At the r²SCAN+rVV10 level, the band of the antisymmetric C-H stretch of CH3 bonded to Si (10 modes per cell) at the reacting site after the step O-H* + SiMe3(NMe2) → O-SiMe3* + HNMe2 on (101) surface of low cristobalite (SiO2) carrying 2.4 Me3SiO and 2.4 OH groups per nm² (1.6 nm² cell) (remark: such values missed their lab check in r2SCAN+rVV10; one of several forms of this termination; the product may have lower forms) shows an ω_harm (lowest mode of the band) of 3083 cm^-1, a harmonic frequency ω of the band's highest-frequency mode of 3139 cm^-1, a harmonic IR band position for out-of-plane polarization of 3095 cm^-1 and a harmonic frequency ω as probed by a surface-parallel IR field of 3111 cm^-1.